DFT results

At the r²SCAN+rVV10 with independent particles and r²SCAN+rVV10's gap level, Ge2SCl2 in Cmcm shows an ε∞ (IPA) of 6.90 and a spread in the absorption edge across light polarizations of 2.28 eV. At the r²SCAN+rVV10 with independent particles and r²SCAN+rVV10's gap level, KTlTe3 in #9 (gap: own, wavelength: 2000, thickness: 500) shows an ε∞ (IPA) of 13.76. At the r²SCAN+rVV10 with independent particles and r²SCAN+rVV10's gap level, Cs3Ag3As2 in #166 shows an ε∞ (IPA) of 7.54 and a spread in the absorption edge across light polarizations of 0.01 eV. At the r²SCAN with independent particles and optB86b-vdW's gap level, InSnSBr in #31 shows an ε∞ (IPA) of 11.03 and a spread in the absorption edge across light polarizations of 0.26 eV. At the r²SCAN+rVV10 with independent particles and r²SCAN+rVV10's gap level, Rb2NiBr6 in #139 shows an ε∞ (IPA) of 18.30 and a spread in the absorption edge across light polarizations of 0.26 eV. According to r²SCAN with independent particles and r²SCAN's gap, Rb2AlBiH2 in Imm2 (gap: own, wavelength: 589, thickness: 500) has an ε∞ (IPA) of 5.99. According to r²SCAN+rVV10 with independent particles and HSE06's gap, Ba2IrNbO6 in #225 (gap: HSE06, wavelength: 589, thickness: 500) has an ε∞ (IPA) of 5.90. According to r²SCAN+rVV10 with independent particles and HSE06's gap, BaBeS2 in #119 has an ε∞ (IPA) of 5.58, a spread in the absorption edge across light polarizations of 0.63 eV, a theoretical maximum solar cell efficiency for a film 500 nm thick of 15.2 % and a linear absorption coefficient at a wavelength of 589 nm of 0.00 per μm. At the r²SCAN with independent particles and HSE06's gap level, BiCdO3 in #146 (gap: HSE06, wavelength: 589, thickness: 500) shows an ε∞ (IPA) of 6.61. At the r²SCAN with independent particles and HSE06's gap level, InF in #57 shows an ε∞ (IPA) of 6.77, a spread in the absorption edge across light polarizations of 0.14 eV, a theoretical maximum solar cell efficiency for a film 500 nm thick of 6.7 % and a linear absorption coefficient at a wavelength of 589 nm of 0.13 per μm. At the r²SCAN with independent particles and HSE06's gap level, K5InB6O12 in C2 shows an ε∞ (IPA) of 2.68, a νd of 29.6, a spread in the absorption edge across light polarizations of 0.49 eV and a linear absorption coefficient at a wavelength of 589 nm of 0.00 per μm. According to an independent-particle absorption spectrum (r²SCAN+rVV10, shifted to HSE06's gap), KCu2VS4 in #40 has an ε∞ (IPA) of 6.37, a zero-frequency birefringence at the independent-particle level of 0.143, an independent-particle refractive index in the long-wavelength limit of 2.52, a spread in the absorption edge across light polarizations of 0.07 eV and a calculated absorption onset offset E_onset − Eg of 0.10 eV. At the r²SCAN+rVV10 with independent particles and HSE06's gap level, defect chalcopyrite HgAl2Se4 shows an ε∞ (IPA) of 6.37, a spread in the absorption edge across light polarizations of 0.15 eV, a theoretical maximum solar cell efficiency for a film 500 nm thick of 12.2 % and a linear absorption coefficient at a wavelength of 589 nm of 0.00 per μm. At the r²SCAN+rVV10 with independent particles and HSE06's gap level, SbPTe3 in #160 shows an ε∞ (IPA) of 52.24, a spread in the absorption edge across light polarizations of 0.03 eV and a linear absorption coefficient at a wavelength of 589 nm of 128.39 per μm. At the r²SCAN+rVV10 with independent particles and r²SCAN+rVV10's gap level, Na2AgSb in #63 shows an ε∞ (IPA) of 11.36 and a spread in the absorption edge across light polarizations of 0.52 eV. According to r²SCAN+rVV10 with independent particles and HSE06's gap, NbOBr2 in #5 has an ε∞ (IPA) of 5.64, a theoretical maximum solar cell efficiency for a film 500 nm thick of 12.2 % and a linear absorption coefficient at a wavelength of 589 nm of 0.99 per μm.